Calculated properties

Calculations on InSc2P3 (#187) (under an applied pressure of 5 GPa) with LDA (VWN) yield a calculated electronic band gap of 0.00 eV.
With PBEsol0, we obtain for AlInO3 (#194) (ε_[0001] = +0.5%, uniaxial) a calculated direct band gap of 4.957 eV.
With PBEsol, we obtain for tetragonal perovskite TaSrNO2 a mean atomic volume of 12.8 Å³ per atom.
With PBEsol, we obtain for Ga2MgGeN4 (#82) ((110) in-plane biaxial strain of +3%) a total energy per atom referenced to zero strain of 23.44 meV/atom and a mean in-plane stress σ∥ (positive = tensile) of 10.48 GPa.